At the transition-state theory on optB88-vdW//r²SCAN+rVV10 level, the reaction C8H17S* + H2O → OctSH + OH* at a full inhibitor layer of 1-octanethiol (bound by OctSH → C8H17S* + ½ H2; 5.7 per nm²) on bare (0001) face of ruthenium (in-plane cell area 1.57 nm², pressure of the gas 10 Pa) (remark: r2SCAN+rVV10 missed its lab check on layers' densities and losses; the loss may only thin the layer) shows a log10 of the net rate per site in s⁻¹, ignoring competing reactions (150 °C) of -25.3, a log10 of the net rate per site in s⁻¹, ignoring competing reactions (250 °C) of -18.8, a log10 of the net rate per site in s⁻¹, ignoring competing reactions (350 °C) of -14.4 and a log10 of the net rate per site in s⁻¹, ignoring competing reactions (450 °C) of -11.2. According to transition-state theory on r²SCAN+rVV10, the reaction O-H* + Ru(EtCp)2 → O-Ru(EtCp)* + EtCpH (Ru(EtCp)2 = bis(ethylcyclopentadienyl)ruthenium) at a full inhibitor layer of pyridine (bound by pyridine → pyridine*; 1.9 per nm²), less one molecule per cell, on Ru(0001) surface covered by disordered RuO2 with 3.8 OH/nm² (Ru native-oxide model) (in-plane cell area 1.57 nm², pressure of the gas 10 Pa) (remark: not checked against measurements; one patch of a glass that a learned potential made; with estimated vibrations) has a log10 of the net rate per site in s⁻¹, ignoring competing reactions (150 °C) of -10.8, a log10 of the net rate per site in s⁻¹, ignoring competing reactions (250 °C) of -6.7 and a log10 of the net rate per site in s⁻¹, ignoring competing reactions (350 °C) of -5.2. According to transition-state theory on r²SCAN+rVV10, the reaction Mo(CO)6 → Mo(CO)5* + CO* at a full inhibitor layer of butyltrihydroxysilane (bound by Si(nBu)(OH)3 → SiC4H11O3* + ½ H2; 5.6 per nm²), less one molecule per cell, on clean TiN (100) facet (in-plane cell area 1.78 nm², pressure of the gas 10 Pa) (remark: not checked against measurements; a surface atom is drawn up, over an unknown barrier; from a constrained structure, not a true saddle; its electronic state is in doubt; the final products' energy is unknown; with estimated vibrations) has a log10 of the net rate per site in s⁻¹, ignoring competing reactions (150 °C) of -65.2, a log10 of the net rate per site in s⁻¹, ignoring competing reactions (250 °C) of -53.1 and a log10 of the net rate per site in s⁻¹, ignoring competing reactions (350 °C) of -44.8. According to transition-state theory on optB88-vdW//r²SCAN+rVV10, the reaction Mo(CO)6 → Mo(CO)5* + CO* on NiSi(010) without adsorbates, in the Pnma convention that takes b as the shortest axis (in-plane cell area 1.13 nm², pressure of the gas 10 Pa) (remark: r2SCAN+rVV10 missed its lab check on sticking probabilities; a lower path may exist; the product can fall back, so it assumes a further step that takes 1 s; the slab has a lower form) has a log10 of the net rate per site in s⁻¹, ignoring competing reactions (150 °C) of 1.0, a log10 of the net rate per site in s⁻¹, ignoring competing reactions (250 °C) of 0.7, a log10 of the net rate per site in s⁻¹, ignoring competing reactions (350 °C) of -0.1 and a log10 of the net rate per site in s⁻¹, ignoring competing reactions (450 °C) of -1.9. At the transition-state theory on r²SCAN+rVV10 level, the reaction O-H* + WCl5 → O-WCl4* + HCl at a full inhibitor layer of acetylacetone (enol) (bound by Hacac + OH* → C5H7O2* + H2O; 3.6 per nm²), less one molecule per cell, on a-Al2O3 with a surface OH coverage of 7.2 per nm² (in-plane cell area 1.11 nm², pressure of the gas 10 Pa) (remark: not checked against measurements; a product has no bond to the surface, and might desorb; a surface atom is drawn up, over an unknown barrier; from a constrained structure, not a true saddle; one patch of a glass that a learned potential made; the slab has a lower form; the top may be a constrained point on the way into the layer; with estimated vibrations) shows a log10 of the net rate per site in s⁻¹, ignoring competing reactions (250 °C) of 4.0, a log10 of the net rate per site in s⁻¹, ignoring competing reactions (400 °C) of 3.6 and a log10 of the net rate per site in s⁻¹, ignoring competing reactions (550 °C) of 2.9. At the transition-state theory on r²SCAN+rVV10 level, the reaction MoOCl3* + H2 → MoHOCl2* + HCl on amorphous TiO2 with an OH density of 4.1 per nm², holding the product of O-H* + MoOCl4 → O-MoOCl3* + HCl (in-plane cell area 1.46 nm², pressure of the gas 10 Pa) (remark: not checked against measurements; an unconfirmed saddle; one patch of a glass that a learned potential made; with estimated vibrations) shows a log10 of the net rate per site in s⁻¹, ignoring competing reactions (150 °C) of -6.7, a log10 of the net rate per site in s⁻¹, ignoring competing reactions (250 °C) of -4.3, a log10 of the net rate per site in s⁻¹, ignoring competing reactions (350 °C) of -2.8 and a log10 of the net rate per site in s⁻¹, ignoring competing reactions (450 °C) of -1.7. According to transition-state theory on r²SCAN+rVV10, the reaction RuCp2 → Ru(C5H5)* + C5H5* (RuCp2 = bis(cyclopentadienyl)ruthenium) on Mo(110), with half a layer of O in threefold hollows (2×1) (1.12 nm² cell, gas at 10 Pa) (remark: this method missed its lab check on sticking probabilities; a higher saddle may lie on the way; the product can fall back, so it assumes a further step that takes 1 s; with estimated vibrations) has a log10 of the net rate per site in s⁻¹, ignoring competing reactions (150 °C) of -3.8, a log10 of the net rate per site in s⁻¹, ignoring competing reactions (250 °C) of -3.1, a log10 of the net rate per site in s⁻¹, ignoring competing reactions (350 °C) of -3.5 and a log10 of the net rate per site in s⁻¹, ignoring competing reactions (450 °C) of -4.8. At the transition-state theory on optB88-vdW//r²SCAN+rVV10 level, the reaction Ru(EtCp)2 → C14H17Ru* + H* (by C-H scission; Ru(EtCp)2 = bis(ethylcyclopentadienyl)ruthenium) at a full inhibitor layer of thiophene (bound by thiophene → C4H3S* + ½ H2; 4.7 per nm²), less one molecule per cell, on bare (111) face of copper (in-plane cell area 1.48 nm², pressure of the gas 10 Pa) (remark: not checked against measurements; assumes that the H is carried off; with estimated vibrations) shows a log10 of the net rate per site in s⁻¹, ignoring competing reactions (150 °C) of -10.2, a log10 of the net rate per site in s⁻¹, ignoring competing reactions (250 °C) of -8.4 and a log10 of the net rate per site in s⁻¹, ignoring competing reactions (350 °C) of -7.1. According to transition-state theory on rev-vdW-DF2//r²SCAN+rVV10, the reaction HfCl4 → HfCl3* + Cl* at a full inhibitor layer of aniline (bound by aniline + OH* → C6H6N* + H2O; 3.3 per nm²) on hydroxylated hexagonal La2O3(0001), with 10.0 OH per nm² (1.20 nm² cell, gas at 10 Pa) (remark: not checked against measurements; a surface atom is drawn up, over an unknown barrier; from a constrained structure, not a true saddle; other bonds change too; the product can fall back, so it assumes a further step that takes 1 s; the slab has a lower form; the surface has many forms, and lower ones may exist; the top may be a constrained point on the way into the layer; with estimated vibrations) has a log10 of the net rate per site in s⁻¹, ignoring competing reactions (150 °C) of -5.3, a log10 of the net rate per site in s⁻¹, ignoring competing reactions (250 °C) of -5.2 and a log10 of the net rate per site in s⁻¹, ignoring competing reactions (350 °C) of -6.5. At the transition-state theory on ωB97M-V//r²SCAN+rVV10 level, the reaction Ru(tmm)(CO)3 → Ru(tmm)(CO)2* + CO (Ru(tmm)(CO)3 = tricarbonyl(trimethylenemethane)ruthenium) at a full inhibitor layer of phenylphosphonic acid (bound by PhPO3H2 + OH* → PC6H6O3* + H2O; 3.4 per nm²) on a-SiO2 with a surface OH coverage of 4.1 per nm² (in-plane cell area 1.45 nm², pressure of the gas 10 Pa) (remark: not checked against measurements; from a constrained structure, not a true saddle; one patch of a glass that a learned potential made; the final products' energy is unknown; the slab has a lower form; with estimated vibrations) shows a log10 of the net rate per site in s⁻¹, ignoring competing reactions (150 °C) of -63.1, a log10 of the net rate per site in s⁻¹, ignoring competing reactions (250 °C) of -51.4 and a log10 of the net rate per site in s⁻¹, ignoring competing reactions (350 °C) of -43.4. At the transition-state theory on r²SCAN+rVV10 level, the reaction O-[C6H11]* + MoCl5 → O-MoCl4* + [C6H11]Cl at a full inhibitor layer of 3-hexyne (bound by hexyne + H* → C6H11*; 2.7 per nm²), less one molecule per cell, on a-WO3 with 4.1 OH/nm² (W native oxide model) (in-plane cell area 1.46 nm², pressure of the gas 10 Pa) (remark: not checked against measurements; a higher saddle may lie on the way; from a constrained structure, not a true saddle; may be too low, as electrons probably enter the slab's coarsely sampled conduction band; one patch of a glass that a learned potential made; other bonds change too; with estimated vibrations) shows a log10 of the net rate per site in s⁻¹, ignoring competing reactions (250 °C) of -23.1, a log10 of the net rate per site in s⁻¹, ignoring competing reactions (400 °C) of -18.2 and a log10 of the net rate per site in s⁻¹, ignoring competing reactions (550 °C) of -15.0. According to transition-state theory on r²SCAN+rVV10, the reaction [C2H6N]* + MoO2Br2 → Br* + [C2H6N]MoO2Br* at a full inhibitor layer of bis(dimethylamino)dimethylsilane (bound by SiMe2(NMe2)2 → SiC4H12N* + C2H6N*; 1.3 per nm²) on bare (110) face of tungsten (in-plane cell area 1.48 nm², pressure of the gas 10 Pa) (remark: not checked against measurements; with estimated vibrations) has a log10 of the net rate per site in s⁻¹, ignoring competing reactions (250 °C) of 4.1, a log10 of the net rate per site in s⁻¹, ignoring competing reactions (400 °C) of 4.1 and a log10 of the net rate per site in s⁻¹, ignoring competing reactions (550 °C) of 4.0. At the transition-state theory on rev-vdW-DF2//r²SCAN+rVV10 level, the reaction [C4H9S]* + MoO2Cl2 → Cl* + [C4H9S]MoO2Cl at a full inhibitor layer of butanethiol (bound by BuSH + OH* → C4H9S* + H2O; 3.8 per nm²) on surface-hydroxylated (-111)-oriented monoclinic HfO2 carrying 2.3 terminally bound and 2.3 bridged OH per nm² (in-plane cell area 1.31 nm², pressure of the gas 10 Pa) (remark: not checked against measurements; a higher saddle may lie on the way; in the adsorbed product the ligand only bridges to the surface; no saddle was found; the products lie above the transition state; with estimated vibrations) shows a log10 of the net rate per site in s⁻¹, ignoring competing reactions (250 °C) of 1.9, a log10 of the net rate per site in s⁻¹, ignoring competing reactions (400 °C) of 2.7 and a log10 of the net rate per site in s⁻¹, ignoring competing reactions (550 °C) of 3.2. According to transition-state theory on HSE06-D3(BJ)//r²SCAN+rVV10, the reaction Ru(tmm)(CO)3 → Ru(tmm)(CO)2* + CO (Ru(tmm)(CO)3 = tricarbonyl(trimethylenemethane)ruthenium) at a full inhibitor layer of octylphosphonic acid (bound by OctPO3H2 + NH2* → PC8H18O3* + NH3; 4.3 per nm²), less one molecule per cell, on a-Si3N4 with 4.3 NH2/nm² and 4.3 NH/nm² (in-plane cell area 1.16 nm², pressure of the gas 10 Pa) (remark: not checked against measurements; a lower path may exist; a structure isn't fully relaxed; energies may be too low, as the slab itself rearranged; from a constrained structure, not a true saddle; its edge-sharing tetrahedra may be unusually reactive; one patch of a glass that a learned potential made; the final products' energy is unknown; the reference layer relaxed to a lower form; the slab has a lower form; with estimated vibrations) has a log10 of the net rate per site in s⁻¹, ignoring competing reactions (150 °C) of -75.7, a log10 of the net rate per site in s⁻¹, ignoring competing reactions (250 °C) of -61.2 and a log10 of the net rate per site in s⁻¹, ignoring competing reactions (350 °C) of -51.4. According to transition-state theory on rev-vdW-DF2//r²SCAN+rVV10, the reaction Si-H* + Hf(NEtMe)4 → Si-Hf(NEtMe)3* + HNEtMe (Hf(NEtMe)4 = tetrakis(ethylmethylamido)hafnium) on dimerized Si(100)-(2×1) slab bearing one NH2 per dimer along one side of the row and one H per dimer along the other (in-plane cell area 1.18 nm², pressure of the gas 10 Pa) (remark: this method missed its lab check on sticking probabilities; a lower path may exist; crowded by its periodic images; with estimated vibrations) has a log10 of the net rate per site in s⁻¹, ignoring competing reactions (150 °C) of -6.8, a log10 of the net rate per site in s⁻¹, ignoring competing reactions (250 °C) of -6.5, a log10 of the net rate per site in s⁻¹, ignoring competing reactions (350 °C) of -6.2 and a log10 of the net rate per site in s⁻¹, ignoring competing reactions (450 °C) of -6.1. At the transition-state theory on optB88-vdW//r²SCAN+rVV10 level, the reaction MoO2(acac)* + H2 → MoHO2* + Hacac on Cu2O(100) with 5.6 bridging OH per nm² (a model of copper's native oxide), carrying the product of O-H* + MoO2(acac)2 → O-MoO2(acac)* + Hacac (in-plane cell area 1.43 nm², pressure of the gas 10 Pa) (remark: not checked against measurements; the precursor's own reaction is doubtful) shows a log10 of the net rate per site in s⁻¹, ignoring competing reactions (150 °C) of -11.3, a log10 of the net rate per site in s⁻¹, ignoring competing reactions (250 °C) of -8.4, a log10 of the net rate per site in s⁻¹, ignoring competing reactions (350 °C) of -6.6 and a log10 of the net rate per site in s⁻¹, ignoring competing reactions (450 °C) of -5.3. According to transition-state theory on rev-vdW-DF2//r²SCAN+rVV10, the reaction Si-H* + MoF6 → Si-F* + MoHF5 on (0001) face of 4H-SiC with a single hydrogen atom on every outermost silicon (in-plane cell area 0.98 nm², pressure of the gas 10 Pa) (remark: this method missed its lab check on sticking probabilities; an electron probably moves on adsorption; on the hexagonally stacked one of this polytype's two terraces) has a log10 of the net rate per site in s⁻¹, ignoring competing reactions (150 °C) of -14.6, a log10 of the net rate per site in s⁻¹, ignoring competing reactions (250 °C) of -11.8, a log10 of the net rate per site in s⁻¹, ignoring competing reactions (350 °C) of -9.9 and a log10 of the net rate per site in s⁻¹, ignoring competing reactions (450 °C) of -8.5.